First-principles data

Crystal & Case & Functional & Remark & Fermi level position above the In$_{0.5}$Ga$_{0.5}$As VBM where the stable charge state changes between +1 and -1 [eV] \\
\hline
near-interface V_O plus Cl for Al$_2$O$_3$ on As-terminated In$_{0.5}$Ga$_{0.5}$As(001) & depth 1.0 Å into a-Al$_2$O$_3$ above interface 1, the upper In$_{0.5}$Ga$_{0.5}$As(001) face with As termination & HISS & one site in one model; the glass itself may hold the carrier; the defect moves or rebonds away from this site; includes a wider rearrangement of the stack; the same calculation in HSE06 missed its lab check & 0.76 \\